Simulation summary

* Pca2_1 Hf$_{0.5}$Zr$_{0.5}$O$_2$:(Al,Si) with 12.5% Al and 6.25% Si on the cation sublattice and 3.12% charge-compensating V_O on the O sublattice, zero stress, one Hf$_{13}$Zr$_{13}$Al$_4$Si$_2$O$_{62}$ special quasirandom structure (SQS): r2SCAN meta-GGA (remark: the polar phase is strongly distorted) average clamped static dielectric constant 24.6, static dielectric constant along the long a axis at fixed strain 20.3, b-axis static k value at fixed strain 26.5, ε$_{cc}$(0) at fixed strain, c being the polar axis 27.0
* W (Im-3m), jump of one solute Mg atom into a neighboring W vacancy, 2.74 Å jump with fractional vector 0.5, 0.5, 0.5: r2SCAN + a wind-force scattering model (remark: this method missed its lab check; the calculated sign isn't robust; its sign is often wrong in transition metals) wind effective charge–resistivity product K for current along the hop direction (negative if the atom is pushed with the electrons) 1 μΩ·cm